crystal	symmetry	case	method	remark	surface energy [J m-2]
LaMgSi	P4/nmm	(001) facet	r2SCAN meta-GGA	-	0.9
C15 LuRh$_2$	-	(100) facet, another cut	DFT (PBE)	-	1.9
Cs$_2$Pd$_3$Bi	R$\bar{3}$m	(10$\bar{1}$1) facet, another cut	r2SCAN meta-GGA	perhaps lowered by a distortion	0.2
CsCaAs	Pnma	(101) surface	r2SCAN+rVV10	-	0.4
CsY2Te3	P-6m2	(0001) surface, another cut	DFT (PBE)	-	0.4
BaAu	Pnma	(110) surface	DFT (PBE)	-	0.5
CsCl-type ScRu	-	(100) facet	DFT (PBE)	-	2.1
MgZrAl2	P4/mmm	(111) surface	r2SCAN meta-GGA	-	1.5